beta-silicon nitride | r2SCAN | RMS displacement per Cartesian direction of N atoms at 0 K 4.8 pm | RMS displacement per Cartesian direction of N atoms at 300 K 6.0 pm | RMS displacement per Cartesian direction of Si atoms at 0 K 3.8 pm | RMS displacement per Cartesian direction of Si atoms at 300 K 5.0 pm
platinum(II) sulfide [#84] | r2SCAN | RMS displacement per Cartesian direction of S atoms at 0 K 4.1 pm | RMS displacement per Cartesian direction of S atoms at 300 K 6.5 pm | RMS displacement per Cartesian direction of Pt atoms at 0 K 2.8 pm | RMS displacement per Cartesian direction of Pt atoms at 300 K 6.4 pm
ordered In$_{0.875}$Al$_{0.125}$P [#216] | r2SCAN | RMS displacement per Cartesian direction of Al atoms at 0 K 5.3 pm | RMS displacement per Cartesian direction of Al atoms at 300 K 9.1 pm | RMS displacement per Cartesian direction of P atoms at 0 K 4.9 pm | RMS displacement per Cartesian direction of P atoms at 300 K 9.1 pm | RMS displacement per Cartesian direction of In atoms at 0 K 4.0 pm | RMS displacement per Cartesian direction of In atoms at 300 K 9.8 pm
Cu2InBS4 [I-4] | r2SCAN | RMS displacement per Cartesian direction of In atoms at 0 K 3.9 pm | RMS displacement per Cartesian direction of In atoms at 300 K 9.2 pm
α-silver gallium oxide [#166] | r2SCAN | RMS displacement per Cartesian direction of O atoms at 0 K 5.1 pm | RMS displacement per Cartesian direction of O atoms at 300 K 7.4 pm | RMS displacement per Cartesian direction of Ga atoms at 0 K 3.6 pm | RMS displacement per Cartesian direction of Ga atoms at 300 K 6.8 pm | RMS displacement per Cartesian direction of Ag atoms at 0 K 3.9 pm | RMS displacement per Cartesian direction of Ag atoms at 300 K 8.9 pm
ordered GeTe$_{0.75}$Se$_{0.25}$ [#160] | r2SCAN | RMS displacement per Cartesian direction of Ge atoms at 0 K 4.9 pm | RMS displacement per Cartesian direction of Ge atoms at 300 K 11.8 pm | RMS displacement per Cartesian direction of Se atoms at 0 K 4.8 pm | RMS displacement per Cartesian direction of Se atoms at 300 K 12.1 pm | RMS displacement per Cartesian direction of Te atoms at 0 K 4.0 pm | RMS displacement per Cartesian direction of Te atoms at 300 K 10.2 pm
diamond-cubic Ge [Fd-3m] | r2SCAN | RMS displacement per Cartesian direction of Ge atoms at 0 K 4.1 pm | RMS displacement per Cartesian direction of Ge atoms at 300 K 8.5 pm
barium orthotitanate [#14] | r2SCAN | RMS displacement per Cartesian direction of O atoms at 0 K 6.8 pm | RMS displacement per Cartesian direction of O atoms at 300 K 12.3 pm | RMS displacement per Cartesian direction of Ti atoms at 0 K 4.0 pm | RMS displacement per Cartesian direction of Ti atoms at 300 K 8.0 pm | RMS displacement per Cartesian direction of Ba atoms at 0 K 3.9 pm | RMS displacement per Cartesian direction of Ba atoms at 300 K 9.8 pm
BaSi$_{7}$P$_{10}$ [#1] | r2SCAN | RMS displacement per Cartesian direction of Si atoms at 0 K 4.9 pm | RMS displacement per Cartesian direction of Si atoms at 300 K 8.2 pm | RMS displacement per Cartesian direction of P atoms at 0 K 5.0 pm | RMS displacement per Cartesian direction of P atoms at 300 K 8.5 pm | RMS displacement per Cartesian direction of Ba atoms at 0 K 4.5 pm | RMS displacement per Cartesian direction of Ba atoms at 300 K 12.1 pm
SrCu$_{2}$O$_{2}$ [#141] | r2SCAN | RMS displacement per Cartesian direction of O atoms at 0 K 6.4 pm | RMS displacement per Cartesian direction of O atoms at 300 K 11.4 pm | RMS displacement per Cartesian direction of Cu atoms at 0 K 5.0 pm | RMS displacement per Cartesian direction of Cu atoms at 300 K 11.6 pm | RMS displacement per Cartesian direction of Sr atoms at 0 K 4.3 pm | RMS displacement per Cartesian direction of Sr atoms at 300 K 9.6 pm
monoclinic GaAlO$_{3}$ | r2SCAN | RMS displacement per Cartesian direction of O atoms at 0 K 5.0 pm | RMS displacement per Cartesian direction of O atoms at 300 K 6.8 pm | RMS displacement per Cartesian direction of Al atoms at 0 K 4.3 pm | RMS displacement per Cartesian direction of Al atoms at 300 K 6.1 pm | RMS displacement per Cartesian direction of Ga atoms at 0 K 3.5 pm | RMS displacement per Cartesian direction of Ga atoms at 300 K 6.0 pm
Sr(SCN)2 [C2/c] | r2SCAN | RMS displacement per Cartesian direction of C atoms at 0 K 6.8 pm | RMS displacement per Cartesian direction of C atoms at 300 K 13.5 pm | RMS displacement per Cartesian direction of N atoms at 0 K 7.7 pm | RMS displacement per Cartesian direction of N atoms at 300 K 15.4 pm | RMS displacement per Cartesian direction of S atoms at 0 K 7.0 pm | RMS displacement per Cartesian direction of S atoms at 300 K 17.3 pm